Within LAK on r2SCAN geometries, an O atom (bonded to 2 Ga and 1 Zn; 3.09 Å from the defect) at interstitial H (charge -1; as a hydroxyl; nearest metals Ga at 2.4 Å, Zn at 2.5 Å, Zn at 2.5 Å, Zn at 2.9 Å and Ga at 3.1 Å) in InGaZnO4 (amorphous, low density, 5.53 g/cm³) (remark: such values missed their lab check; a learned potential made the glass; it may ionize in a larger cell; metals trap two of the electrons, and in HSE06 such forms are almost never as stable as charge +1; includes a lasting rearrangement of the glass) is found to have a ¹⁷O quadrupolar coupling constant C_Q of 3.86 MHz.